Computed values

[r2SCAN+rVV10] Co1 Sn2 in I4/mcm, No. 140, Sb(Sn), 25% Sb doping: density of states within about 0.4 eV of the Fermi energy = 0.498 states/eV per atom
[PBEsol] Ba1 Ge1 Ni2 in P63/mmc, No. 194, As(Ge), substitution level 1/8: density of states within about 0.4 eV of the Fermi energy = 0.708 states/eV per atom